Ru (P6₃/mmc), under a constant hydrostatic pressure of 4 GPa, in shear on (0001) along [1-100], other stresses relaxed, stress and strain counted from the hydrostatic state; r2SCAN meta-GGA; lowest vibrational frequency of a small supercell strained 12.2% in shear (rigid translations removed, imaginary shown as negative) 2.86 THz
o-ZrO₂ (Pca2₁, polar), (111) film at -2% biaxial strain, uniform polarization reversal with oxygen crossing the cation planes, through Pbcm; HSE06 on r2SCAN+rVV10 geometries; theoretical energy gap (at the transition state) 5.60 eV